Computed values

Compound & Space group & Method & Result \\
\hline
Mn3VSb2(PO4)6 & R3 & HSE06 hybrid DFT & computed band gap 1.72 eV \\
V-Mn-Ir compound V₄Mn₃Ir & Pmmm & r2SCAN meta-GGA & total magnetic moment per atom 0.02 μB per atom \\
YAc(AsO4)2 & I-4 & r2SCAN meta-GGA & computed lowest direct bandgap 4.70 eV; computed Eg (with SOC) 4.63 eV \\
AgNiF₆ (silver nickel fluoride) & R3̄ & r²SCAN+U & magnetization 0.12 T \\